Simulation summary

| Crystal | Symmetry | Functional | Heat of formation [eV atom⁻¹] |
|---|---|---|---|
| Ni3O4 | Cmmm | hybrid DFT (HSE06) | -1.21 |
| W2IrGaY2O12 | Pc | DFT (r2SCAN) | -2.55 |
| WTeSe | Pnma | r2SCAN+rVV10 | -0.32 |
| WF4 | P-1 | DFT (r2SCAN) | -2.55 |
| AlBiO3 | Cmc2_1 | DFT (r2SCAN) | -2.21 |
| Be2ZnMgSe4 | Pmn2_1 | DFT (r2SCAN) | -1.00 |
| NiMg4Cu4O9 | C2/m | hybrid DFT (HSE06) | -1.70 |
| Ba3ScHfZrO8F | P4mm | hybrid DFT (HSE06) | -3.47 |